Computed values

Calculations on TiRuPt2Si5 in P3m1 (+1.5% uniaxial strain along [0001], other dimensions held) with MACE-MPA-0 (machine-learned potential) yield an E_strain of 2.825 meV atom⁻¹ and a σ (uniaxial, tension positive) of 3.666 GPa.

Calculations on In₃Rh₄Sc in R3̄m (sheared by +6.75% between the [11̄00] and [0001] axes) with PET-OMat-S (machine-learned potential) yield an E_strain of 12.65 meV atom⁻¹ and a shear stress of 3.765 GPa.

Calculations on Cs2PtI6 in Fm-3m (-0.75% biaxial strain in the (111) plane) with DFT-PBEsol yield an E_strain of 0.387 meV atom⁻¹ and a mean in-plane stress σ∥ (positive = tensile) of -0.201 GPa.

Calculations on Al₄PtRu₃ in R3̄m (biaxially strained by +1.5% in the (0001) plane) with PET-OMat-S (machine-learned potential) yield an E_strain of 7.155 meV atom⁻¹ and a mean in-plane stress σ∥ (positive = tensile) of 5.489 GPa.

Calculations on C₆Ge₆Si₃Sn in Pm (biaxially strained by -1% in the (001) plane) with DFT-PBEsol yield an E_strain of 3.274 meV atom⁻¹ and a mean in-plane stress σ∥ (positive = tensile) of -3.689 GPa.

Calculations on C₂N₃Ti₈ in C2/m (biaxially strained by -0.75% in the (001) plane) with PET-OMat-S (machine-learned potential) yield an E_strain of 1.670 meV atom⁻¹ and a mean in-plane stress σ∥ (positive = tensile) of -2.978 GPa.

With DFT-r2SCAN, we obtain for NaLaTi2O6 in P4/mmm (-0.8% uniaxial strain along [110]) an E_strain of 0.690 meV atom⁻¹ and a σ (uniaxial, tension positive) of -2.149 GPa.

With MACE-MPA-0 (machine-learned potential), we obtain for Al₃C₂NTi₉ in P3̄m1 (-3.6% biaxial strain in (101̄0), no Poisson relaxation) an E_strain of 49.08 meV atom⁻¹ and a mean in-plane stress σ∥ (positive = tensile) of -17.29 GPa.

Calculations on Co₄Ir in C2/m (-2.4% [100] uniaxial strain) with PET-OMat-S (machine-learned potential) yield an E_strain of 6.501 meV atom⁻¹ and a σ (uniaxial, tension positive) of -7.523 GPa.

With PET-OMAD-S+D3(BJ) (machine-learned potential), we obtain for CaGa₄O₇ in C2/c (+0.5% [010] uniaxial strain) an E_strain of 0.118 meV atom⁻¹ and a σ (uniaxial, tension positive) of 0.550 GPa.

With PET-MAD-S 1.6 (machine-learned potential), we obtain for CaYSe2 in R-3m (+4.5% biaxial strain in the (0001) plane, other dimensions held) an E_strain of 41.72 meV atom⁻¹ and a mean in-plane stress σ∥ (positive = tensile) of 5.429 GPa.

With BEEF-vdW, we obtain for vanadium ditelluride in P6₃mc (biaxially strained by +0.75% in the (0001) plane) (remark: doubtful) an E_strain of 0.696 meV atom⁻¹ and a mean in-plane stress σ∥ (positive = tensile) of 0.563 GPa.

With SevenNet-l3i5 (machine-learned potential), we obtain for Ag₃Cu₄Sn₃ in P3m1 (biaxially strained by -4.5% in the (0001) plane) an E_strain of 24.09 meV atom⁻¹ and a mean in-plane stress σ∥ (positive = tensile) of -4.394 GPa.

With DFT-PBEsol, we obtain for Cd₄HgO₅ in C2/m (biaxially strained by +2.4% in the (001) plane) an E_strain of 7.237 meV atom⁻¹ and a mean in-plane stress σ∥ (positive = tensile) of 3.614 GPa.

With Buckingham (force field), we obtain for brookite TiO2 in Pbca (+1.5% biaxial strain in the (001) plane, other dimensions held) an E_strain of 6.187 meV atom⁻¹ and a mean in-plane stress σ∥ (positive = tensile) of 6.072 GPa.

With DFT-PBEsol, we obtain for SbInF6 in R-3 (-0.75% biaxial strain in the (0001) plane) an E_strain of 0.516 meV atom⁻¹ and a mean in-plane stress σ∥ (positive = tensile) of -0.053 GPa.